Calculated properties

formula; case; functional; remark; thermochemical threshold at 0 K [eV]
CCl⁺ formation from gas-phase CCl2 (e⁻ + CCl2 → CCl⁺ + Cl + 2e⁻); -; CCSD(T)//ωB97X-D3(BJ); -; 12.05
gas-phase dissociative electron attachment e⁻ + SiCl(NMe2)2 → Si(NMe2)2 + Cl⁻; -; PBE0-D3(BJ)//ωB97X-D3(BJ); not checked against measurements; -0.47
fragmentation of gaseous W(OH)4 into W(OH)3 and OH⁻ upon electron capture; -; CCSD(T)//ωB97X-D3(BJ); "not checked against measurements; a ground state's spin is unsure"; 2.64
PtCl2⁺ + CO + 2e⁻ channel in electron ionization of gas-phase PtCl2(CO); -; PBE0-D3(BJ)//ωB97X-D3(BJ); not checked against measurements; 12.14
gas-phase dissociative electron attachment e⁻ + NHSiMe3 → SiMe3⁻ + NH; parent molecule: trimethylsilylaminyl radical; ωB97M-V//ωB97X-D3(BJ); not checked against measurements; 3.09
the gas-phase dissociative ionization e⁻ + SiCl2Br → SiClBr + Cl⁺ + 2 e⁻; -; B2GP-PLYP-D3(BJ)//ωB97X-D3(BJ); not checked against measurements; 15.74
gas-phase dissociative ionization e⁻ + SnMe3(OH) → SnMe3 + OH⁺ + 2 e⁻; -; ωB97M-V//ωB97X-D3(BJ); not checked against measurements; 17.06
the gas-phase dissociative ionization e⁻ + SiF3(OtBu) → SiF3 + OtBu⁺ (rearranged) + 2 e⁻; -; ωB97M-V//ωB97X-D3(BJ); not checked against measurements; 11.37
loss of I⁻ from YI2(OH) on gas-phase electron attachment to leave neutral YI(OH); -; CCSD(T)//ωB97X-D3(BJ); not checked against measurements; 0.94
LaCl(SH)⁺ formation from gas-phase LaCl2(SH) (e⁻ + LaCl2(SH) → LaCl(SH)⁺ + Cl + 2e⁻); -; PBE0-D3(BJ)//ωB97X-D3(BJ); not checked against measurements; 11.01
reaction SiCl2(OH2)(g) + e⁻ → SiCl(OH2)⁺(g) + Cl⁻(g) + e⁻; -; B2GP-PLYP-D3(BJ)//ωB97X-D3(BJ); not checked against measurements; 7.09
gas-phase dissociative electron attachment e⁻ + Mg(NEt2)(OH) → Mg(NEt2)⁻ + OH; -; PBE0-D3(BJ)//ωB97X-D3(BJ); not checked against measurements; 3.47
the gas-phase ion-pair formation e⁻ + Rh(CO)(CNMe) → Rh(CNMe)⁻ + CO⁺ + e⁻; CNMe: methyl isocyanide; PBE0-D3(BJ)//ωB97X-D3(BJ); not checked against measurements; 15.18
gas-phase dissociative electron attachment e⁻ + AlMe2(SiMe3) → AlMe(SiMe3) + CH3⁻; -; ωB97M-V//ωB97X-D3(BJ); not checked against measurements; 3.45
the gas-phase dissociative electron attachment e⁻ + MeNO2 → CH2NO2⁻ + H; parent molecule: nitromethane; ωB97M-V//ωB97X-D3(BJ); not checked against measurements; 1.81
the gas-phase dissociative ionization e⁻ + Rh(SiH3)(CO) → Rh(SiH3) + CO⁺ + 2 e⁻; -; r2SCAN-D4//ωB97X-D3(BJ); not checked against measurements; 16.36